DFT results

At the LDA level, the (100) surface of ZrCuSiP (space group P4/nmm) (5.3 Å film) shows a calculated Eg of 0.00 eV. According to PBE+D3(BJ), a two-dimensional structure of BiSbSeTe2 (space group R3m) (1 layer) has a hole effective mass (harmonic mean over directions) of 0.521 m_e. At the rVV10 level, PbSnS2(010) surface (space group Amm2) (4.1 Å film) shows an IP of 5.19 eV. At the r²SCAN+D3(BJ) level, a sheet of HfZrS4 (space group C2/m) (3 layers) shows a cleavage energy Ecl of 0.35 J m⁻². At the GGA-PBEsol level, ordered PbS0.8Se0.2 (space group R-3m) shows a lowest ω_opt(Γ) (< 0 if imaginary) of 33.43 cm-1. According to SevenNet-l3i5 (machine-learned potential), a neutral O interstitial in beta-ZrSi (space group Cmcm) (24-atom cell, Zr-rich) has a defect formation energy of -2.17 eV. At the LDA level, palladium monosilicide(001) surface (space group P4/nmm) (15.1 Å film) (remark: doubtful: it includes the strain energy of another functional's geometry) shows a specific surface energy of 1.35 J m⁻². According to PBE+D3(BJ), a two-dimensional structure of alpha-gallium telluride (1 layer) has a cleavage energy Ecl of 0.32 J m⁻².